DFT results

formula, space group, functional, result
orthorhombic intermetallic Mg₃Al₁₃, "Amm2, No. 38", DFT-r2SCAN, volume 17.0 Å³/atom
monoclinic Pm₂TbIn₃Se₆ (promethium terbium indium selenide), "C2/m, No. 12", r2SCAN+rVV10, mean electron mass 0.67 m_e
HgAuF5, P-1, r2SCAN+rVV10, hole mass (at 24° from the normal to the bc plane) 0.89 m_e; hole mass (at 21° from the normal to the ab plane) 1.7 m_e; hole mass (at 12° from b) 3.5 m_e
orthorhombic intermetallic La₂Mg₃Ag₄, "Cmce, No. 64", DFT-r2SCAN, nearest neighbours (Mg–Ag) 2.74 Å; nearest neighbours (La–Ag) 3.19 Å
orthorhombic intermetallic TaRh₅, "Cmmm, No. 65", DFT-r2SCAN, energy of formation -0.42 eV/atom
CeMgPd2As2, P-3m1, DFT-r2SCAN, nearest neighbours (Pd–As) 2.54 Å; nearest neighbours (Mg–Pd) 2.77 Å; nearest neighbours (Ce–As) 3.05 Å
cubic intermetallic CaYPtCu, "F4̄3m, No. 216", DFT-r2SCAN, theoretical band gap 0.00 eV
orthorhombic intermetallic NiPd₆Zn₅, "Cmmm, No. 65", DFT-r2SCAN, field gradient Vzz (Ni) -5.87 ×10²¹ V/m²; field gradient's asymmetry (Ni) 0.36; quadrupole coupling size (Ni) 23.0 MHz; highest NQR line (Ni) 11.7 MHz
orthorhombic intermetallic Ti₂VPt, "Ama2, No. 40", DFT-r2SCAN, net moment 0.00 μB/atom
Mg6GaBi, Amm2, DFT-r2SCAN, field gradient Vzz (Ga) 7.04 ×10²¹ V/m²; field gradient's asymmetry (Ga) 0.12; quadrupole coupling size (Ga) 29.1 MHz; highest NQR line (Ga) 14.6 MHz; field gradient Vzz (Bi) -8.06 ×10²¹ V/m²; field gradient's asymmetry (Bi) 0.80
tetragonal intermetallic VMn₂Fe₅, "I4/mmm, No. 139", DFT-r2SCAN, field gradient Vzz (V) 0.26 ×10²¹ V/m²; field gradient's asymmetry (V) 0.00; quadrupole coupling size (V) 0.328 MHz; highest NQR line (V) 0.070 MHz; field gradient Vzz (Mn) 0.52 ×10²¹ V/m²; field gradient's asymmetry (Mn) 0.00
monoclinic Mn₂PdCl₈ (manganese palladium chloride), "C2/m, No. 12", DFT-HSE06, theoretical band gap 1.95 eV
rhombohedral intermetallic SrCa₆Mg, "R3̄m, No. 166", DFT-r2SCAN, quadrupole coupling size (Ca) 0.868 MHz; highest NQR line (Ca) 0.185 MHz; field gradient Vzz (Mg) 0.74 ×10²¹ V/m²; field gradient's asymmetry (Mg) 0.00; quadrupole coupling size (Mg) 3.55 MHz; highest NQR line (Mg) 1.07 MHz
tetragonal intermetallic MgZr₂Al₂, "P4/mbm, No. 127", DFT-r2SCAN, resistivity times mean free path along worst axis 49.8 ×10⁻¹⁶ Ω m²
cubic intermetallic Y₄GaAl₁₂, "Im3̄m, No. 229", DFT-r2SCAN, "electrons per atom (filled shells, Al 3p) 2.1; band centre from the Fermi level (filled shells, Al 3p) -3.50 eV"
tetragonal HfNi₄P₂ (hafnium nickel phosphide), "P4₂/mnm, No. 136", DFT-r2SCAN, resistivity times mean free path along worst axis 12.5 ×10⁻¹⁶ Ω m²